According to r2SCAN+rVV10 with HSE06 band edges, interstitial H in WMoTe2Se2 (P-6m2) (in the growth that favours it most) has an energy of defect formation with the Fermi level at the gap centre of 0.82 eV.
According to r2SCAN with HSE06 band edges, V vacancy in alpha-Mg2V2O7 (P21/c) (site 4e at 0.36 0.74 0.03, in the growth that favours it most) (remark: further charges may be stable) has an energy of defect formation with the Fermi level at the gap centre of 4.98 eV.